DFT results

Calculations on free holes in orthorhombic K2AgP [Cmcm] with HSE06 with spin–orbit coupling yield a max. power factor/τ (T = 300 K) of 12 ×10¹⁰ W/(m K² s), a max. power factor/τ (T = 600 K) of 23 ×10¹⁰ W/(m K² s) and a max. power factor/τ (T = 900 K) of 32 ×10¹⁰ W/(m K² s). Calculations on electrons in Mg2ScNbO6 [R3] with r²SCAN with spin–orbit coupling yield a max. power factor/τ (T = 300 K) of 24 ×10¹⁰ W/(m K² s), a max. power factor/τ (T = 600 K) of 35 ×10¹⁰ W/(m K² s) and a max. power factor/τ (T = 900 K) of 36 ×10¹⁰ W/(m K² s).